Calculated properties

Sb2AlAs3 (P-3m1) by WC → volume 22.1 Å³/atom
WTi2VC4 (Pmm2) by r²SCAN → volume 10.3 Å³/atom
yttrium indium gallium nitride Y2In3Ga3N8 (P3m1) by Hartree-Fock → volume 14.8 Å³/atom
Mg6Zn2N (Fm-3m) by r²SCAN → volume 17.4 Å³/atom
Mg2HgSSe2 (P3m1) by r²SCAN → volume 26.1 Å³/atom
cadmium zirconium nitride Cd2ZrN2 (P-3m1) by GGA-PBEsol → volume 14.5 Å³/atom
rubidium zinc antimonide RbZnSb (P63/mmc) by DFT-LDA → volume 31.0 Å³/atom
Zr3NbC4 (Cmmm) by GGA-PBEsol → volume 12.2 Å³/atom